First-principles data

Na2HfS3 (Fddd, #70) / r²SCANh / width of the voltage window against Na: 2.06 V